{"compound": "MnMgN2", "space_group": "R-3m", "method": "r2SCAN", "second-order elastic constant C11 [GPa]": 469, "second-order elastic constant C12 [GPa]": 99.1, "second-order elastic constant C13 [GPa]": 95.4, "second-order elastic constant C33 [GPa]": 447, "second-order elastic constant C44 [GPa]": 159, "second-order elastic constant C14 [GPa]": 5.8}
{"compound": "CuFe5P6O24", "space_group": "R3", "method": "r2SCAN+U", "second-order elastic constant C15 [GPa]": 1.3}
{"compound": "SnAg2Ca8", "space_group": "C2/m", "method": "r2SCAN", "remark": "elastically unstable", "second-order elastic constant C44 [GPa]": 12.9, "second-order elastic constant C55 [GPa]": 15.7, "second-order elastic constant C66 [GPa]": -6.6, "second-order elastic constant C15 [GPa]": -4.0, "second-order elastic constant C25 [GPa]": 4.5, "second-order elastic constant C35 [GPa]": 2.6}
{"compound": "Bi3La6SbAs2", "space_group": "C2/m", "method": "r2SCAN+rVV10", "second-order elastic constant C44 [GPa]": 59.8, "second-order elastic constant C55 [GPa]": 28.9, "second-order elastic constant C66 [GPa]": 25.3, "second-order elastic constant C15 [GPa]": 15.9, "second-order elastic constant C25 [GPa]": -8.6, "second-order elastic constant C35 [GPa]": -7.6}
{"compound": "InRh4Y3", "space_group": "R-3m", "method": "r2SCAN", "second-order elastic constant C11 [GPa]": 183, "second-order elastic constant C12 [GPa]": 99.5, "second-order elastic constant C13 [GPa]": 95.4, "second-order elastic constant C33 [GPa]": 188, "second-order elastic constant C44 [GPa]": 38.3, "second-order elastic constant C14 [GPa]": -5.6}
{"compound": "Ta2NbO7F", "space_group": "Cmmm", "method": "r2SCAN", "second-order elastic constant C44 [GPa]": 71.8, "second-order elastic constant C55 [GPa]": 70.2, "second-order elastic constant C66 [GPa]": 126}
{"compound": "W2Nb5Ta", "space_group": "I4/mmm", "method": "r2SCAN", "second-order elastic constant C11 [GPa]": 258, "second-order elastic constant C12 [GPa]": 206, "second-order elastic constant C13 [GPa]": 157, "second-order elastic constant C33 [GPa]": 295, "second-order elastic constant C44 [GPa]": 31.6, "second-order elastic constant C66 [GPa]": 60.6}
{"compound": "CsLaTe4", "space_group": "P4/nbm", "method": "r2SCAN+rVV10", "second-order elastic constant C11 [GPa]": 51.4, "second-order elastic constant C12 [GPa]": 29.1, "second-order elastic constant C13 [GPa]": 14.5, "second-order elastic constant C33 [GPa]": 39.4, "second-order elastic constant C44 [GPa]": 11.9, "second-order elastic constant C66 [GPa]": 31.9}
{"compound": "Fe3B", "space_group": "Cmcm", "method": "r2SCAN", "second-order elastic constant C44 [GPa]": 109, "second-order elastic constant C55 [GPa]": 173, "second-order elastic constant C66 [GPa]": 130}
{"compound": "GaAgCa3", "space_group": "Cmcm", "method": "r2SCAN", "second-order elastic constant C11 [GPa]": 64.0, "second-order elastic constant C12 [GPa]": 21.9, "second-order elastic constant C13 [GPa]": 12.5, "second-order elastic constant C22 [GPa]": 44.4, "second-order elastic constant C23 [GPa]": 21.2, "second-order elastic constant C33 [GPa]": 65.7}
{"compound": "ReCsF6", "space_group": "R-3", "method": "r2SCAN", "second-order elastic constant C15 [GPa]": -0.5}
{"compound": "Pd5Si3", "space_group": "C2/c", "method": "r2SCAN", "second-order elastic constant C11 [GPa]": 254, "second-order elastic constant C12 [GPa]": 132, "second-order elastic constant C13 [GPa]": 133, "second-order elastic constant C22 [GPa]": 217, "second-order elastic constant C23 [GPa]": 158, "second-order elastic constant C33 [GPa]": 237}
{"compound": "Ag3As11", "space_group": "Cm", "method": "r2SCAN+rVV10", "second-order elastic constant C11 [GPa]": 121, "second-order elastic constant C12 [GPa]": 21.8, "second-order elastic constant C13 [GPa]": 32.7, "second-order elastic constant C22 [GPa]": 62.5, "second-order elastic constant C23 [GPa]": 34.9, "second-order elastic constant C33 [GPa]": 65.8}
{"compound": "Zr2NiSi3", "space_group": "Fmmm", "method": "r2SCAN", "second-order elastic constant C11 [GPa]": 222, "second-order elastic constant C12 [GPa]": 78.1, "second-order elastic constant C13 [GPa]": 82.0, "second-order elastic constant C22 [GPa]": 329, "second-order elastic constant C23 [GPa]": 125, "second-order elastic constant C33 [GPa]": 322}
{"compound": "C18H12CrF6", "space_group": "P-1", "method": "r2SCAN+rVV10", "second-order elastic constant C44 [GPa]": 10.4, "second-order elastic constant C55 [GPa]": 8.7, "second-order elastic constant C66 [GPa]": 10.5, "second-order elastic constant C14 [GPa]": -0.1, "second-order elastic constant C15 [GPa]": -2.8, "second-order elastic constant C16 [GPa]": -3.3}
{"compound": "C12H12Na2O14Rb2", "space_group": "P-1", "method": "r2SCAN+rVV10", "second-order elastic constant C44 [GPa]": 18.5, "second-order elastic constant C55 [GPa]": 18.6, "second-order elastic constant C66 [GPa]": 23.7, "second-order elastic constant C14 [GPa]": 11.6, "second-order elastic constant C15 [GPa]": 8.3, "second-order elastic constant C16 [GPa]": 13.7}